Q: What does B3LYP-D4/C-PCM with no outer waters give for [Si(C$_2$H$_4$NO$_2$)(OH)$_3$] in aqueous solution (trigonal bipyramidal, singlet, ligand bound by 1 O on N and 1 carbonyl O, protonated at amide N; ligand, in any protonation state: acetohydroxamate)?
A: The bond length from Si to the ligand's O on N is 1.742 Å, the bond length from Si to the ligand's carbonyl O is 1.960 Å, the shortest Si–O(hydroxide) distance is 1.659 Å and the maximum Si–OH bond distance is 1.688 Å.